Calculated properties

RPBE//rev-vdW-DF2 gives Al(CH3CH(CH2)CH3)I adsorbed on Al-terminated γ-TiAl(110) (remark: the same calculation in rev-vdW-DF2 missed its lab check; some starts fell apart, so it may be short-lived) a formation energy relative to Al(s), CH4(g), HI(g) and H2(g) of 1.46 eV.